Calculated properties

PtNi2Cu5 intermetallic (#139), (100) facet, 7.2 Å thick layer by EAM (force field) -> surface energy σ 1.9 J/m^2
MnAu3 intermetallic (#194), (0001) facet, 11.7 Å thick layer by r2SCAN (remark: not the ground state) -> surface energy σ 1.0 J/m^2
Rb2YScS4 (rubidium yttrium scandium sulfide) (#164), (11-20) facet, 9.8 Å thick layer by LDA (remark: doubtful: it includes the strain energy of another functional's geometry) -> surface energy σ 0.7 J/m^2
Hf3Ru2Ni intermetallic (#123), (110) facet, 4.5 Å thick layer by SevenNet-0 (machine-learned potential) -> surface energy σ 1.5 J/m^2
Sc2CuGa2 intermetallic (#127), (100) facet, 6.4 Å thick layer by PBEsol -> surface energy σ 1.7 J/m^2
Co (Fm-3m), (110) surface, 11.0 Å film by MEAM (force field) -> surface energy σ 2.1 J/m^2; vs experiment: Co (Fm-3m): mean surface energy = 2.282 J/m² (high temperature, near melting point)
IrNi3B2 (iridium nickel boride) (#12), (110) facet, 10.1 Å thick layer by r2SCAN -> surface energy σ 2.5 J/m^2
O8 Si1 Ti2 Zr1 (#65), (010) facet, 9.7 Å thick layer by PBEsol -> surface energy σ 0.8 J/m^2
Al4 As1 P3 (#156), (11-20) facet, 9.7 Å thick layer by revTPSS (remark: doubtful: it includes the strain energy of another functional's geometry) -> surface energy σ 0.8 J/m^2
PtCu3 intermetallic (#194), (0001) facet, 6.3 Å thick layer by MEAM (force field) -> surface energy σ 1.4 J/m^2
HfZr2NbN4 (R-3m), (11-20) surface, 6.4 Å film by TM (remark: doubtful: it includes the strain energy of another functional's geometry) -> surface energy σ 3.0 J/m^2
MgSe2 (magnesium selenide) (#12), (010) facet, 8.9 Å thick layer by LDA -> surface energy σ 0.6 J/m^2
tungsten dioxide (WO2) (#225), (110) facet, 6.9 Å thick layer by PET-OMAD-S (machine-learned potential) -> surface energy σ 1.7 J/m^2
V4AgS8 (I-4m2), (001) surface, 9.6 Å film by HSE06 (remark: doubtful: it includes the strain energy of another functional's geometry) -> surface energy σ -0.7 J/m^2
Fr4RbBr5 (francium rubidium bromide) (#71), (010) facet, 3.6 Å thick layer by HSE06 -> surface energy σ 0.1 J/m^2
Hf2ZrN (hafnium zirconium nitride) (#65), (100) facet, 7.2 Å thick layer by HSE06 (remark: doubtful: it includes the strain energy of another functional's geometry) -> surface energy σ 1.9 J/m^2
NbCuSn intermetallic (#62), (010) facet, 7.8 Å thick layer by optB88-vdW (remark: doubtful: it includes the strain energy of another functional's geometry) -> surface energy σ 1.8 J/m^2
CdHgTe2 (cadmium mercury telluride) (#156), (11-20) facet, 11.5 Å thick layer by PET-OMat-S (machine-learned potential) -> surface energy σ 0.1 J/m^2
Rb2NaRhBr6 (P-3m1), (11-20) surface, 11.0 Å film by vdW-DF-cx (remark: doubtful: it includes the strain energy of another functional's geometry) -> surface energy σ 0.3 J/m^2
aluminum antimonide (AlSb) (#136), (001) facet, 10.9 Å thick layer by LDA (remark: doubtful: it includes the strain energy of another functional's geometry) -> surface energy σ 0.6 J/m^2
Ge1 Hf1 O8 Sn2 (#71), (001) facet, 10.0 Å thick layer by mBEEF (remark: doubtful: it includes the strain energy of another functional's geometry) -> surface energy σ 1.2 J/m^2
Sr3Mg2Au3Sn intermetallic (#38), (010) facet, 13.5 Å thick layer by r²SCAN+SOC (remark: doubtful: it includes the strain energy of another functional's geometry) -> surface energy σ 0.8 J/m^2
As2 In5 P3 (#166), (11-20) facet, 7.8 Å thick layer by BEEF-vdW (remark: doubtful: it includes the strain energy of another functional's geometry) -> surface energy σ 0.5 J/m^2
TiVGe (titanium vanadium germanide) (#62), (001) facet, 4.0 Å thick layer by PBEsol -> surface energy σ 2.5 J/m^2